According to HSE06, an O vacancy with added F near the interface of monoclinic HfO2(001) on amorphous SiO2 (0.7 Å into the monoclinic HfO2 from interface 1) (remark: one site in one model; its rebonding leaves an atom further out short of a bond; not checked against measurements) has a binding energy (positive if bound) relative to interstitial F 3.4 Å into the monoclinic HfO2 (Fermi level at the CBM of monoclinic HfO2) of 2.32 eV.